Simulation summary

cubic Ge(111)/trigonal Li₂ZrF₆(10-10) interface by r²SCAN+rVV10 -> work of separation per unit area 0.235 J m⁻², shortest interatomic distance across the interface 2.85 angstrom, interfacial dipole 0.647 eV
Cmcm Ta3N5(110) on I-4 Cu2ZnSnS4(100) by r²SCAN+rVV10 with HSE06 band edges -> ΔE_v (film relative to the substrate) -0.795 eV, ΔE_c (film relative to the substrate) 0.111 eV
hexagonal Nb₅N₆(10-10)/body-centered tetragonal In(001) interface, lattice match 2 by r²SCAN+rVV10 -> work of separation per unit area 2.21 J m⁻², shortest interatomic distance across the interface 2.47 angstrom, contact potential difference V_CPD -0.561 eV
rock-salt MgO(100)/tetragonal Ba₃In₂O₆(001) interface by r²SCAN+rVV10 -> work of separation per unit area 0.814 J m⁻², shortest interatomic distance across the interface 2.12 angstrom, interfacial dipole 1.37 eV
chalcopyrite CaGeN₂(001) on top of orthorhombic SiS₂(010) by r²SCAN+rVV10 with HSE06 band edges -> ΔE_v (film relative to the substrate) 1.51 eV, ΔE_c (film relative to the substrate) 1.64 eV
I-42d CuGaSe2(101) on R3m BaTiO3(11-20), fit 2 by r²SCAN+rVV10 -> work of separation per unit area 0.715 J m⁻², shortest interatomic distance across the interface 1.87 angstrom, interfacial dipole 0.968 eV
cubic HoTl(100)/cubic FeCo(110) interface by r²SCAN+rVV10 -> work of separation per unit area 3.50 J m⁻², shortest interatomic distance across the interface 2.56 angstrom, contact potential difference V_CPD -1.52 eV
cubic GeTe(100)/tetragonal PrOBr(001) interface by r²SCAN+rVV10 -> work of separation per unit area 0.378 J m⁻², shortest interatomic distance across the interface 3.21 angstrom, interfacial dipole 0.0434 eV
trigonal TiSe₂(0001)/cubic HfB₁₂(111) interface by r²SCAN+rVV10 -> work of separation per unit area 0.885 J m⁻², shortest interatomic distance across the interface 2.04 angstrom, contact potential difference V_CPD 0.0786 eV
bcc Li(110)/cubic MgAl₂O₄(110) interface by r²SCAN+rVV10 (remark: this method failed a lab check: work of separation) -> work of separation per unit area 1.55 J m⁻²
W(110) on B2O3(01−11) (trigonal boria structure) by r²SCAN+rVV10 (remark: this method failed a lab check: a work of adhesion's change between two substrates) -> interface separation energy 0.750 J m⁻², work of adhesion (lesser of the work of separation and twice the metal surface energy) 0.750 J m⁻², Young's contact angle 144 deg
cubic RbF(100)/cubic Ge(110) interface, lattice match 3 by r²SCAN+rVV10 -> work of separation per unit area 0.215 J m⁻², shortest interatomic distance across the interface 2.14 angstrom, interfacial dipole -1.98 eV
trigonal SrMg₂Sb₂(10-11)/hexagonal InN(10-10) interface by r²SCAN+rVV10 -> work of separation per unit area 1.25 J m⁻², shortest interatomic distance across the interface 1.99 angstrom, interfacial dipole -0.981 eV
cubic Ar(110) on top of β-BaB₂O₄(11-20) by r²SCAN+rVV10 with HSE06 band edges -> ΔE_v (film relative to the substrate) -4.32 eV, ΔE_c (film relative to the substrate) -0.635 eV
orthorhombic AlInN₂(100) [wurtzite (11-20)]/monoclinic ZnAs₂(100) interface by r²SCAN+rVV10 -> work of separation per unit area 1.27 J m⁻², shortest interatomic distance across the interface 1.97 angstrom, interfacial dipole -0.658 eV
trigonal Rb₂PtC₂(10-10) on top of cubic InP(100) by r²SCAN+rVV10 with HSE06 band edges -> ΔE_v (film relative to the substrate) 1.27 eV, ΔE_c (film relative to the substrate) 1.38 eV